{"compound": "Ge(iPr)Cl2(NHEt), 200 °C", "method": "B3LYP-D3(BJ)", "reaction energy ΔE on oxide [eV]": -0.39}
{"compound": "PtSi₅₁", "space_group": "P1, triclinic", "system": "(1-10) facet", "method": "r2SCAN", "specific surface energy [J m⁻²]": 1.62}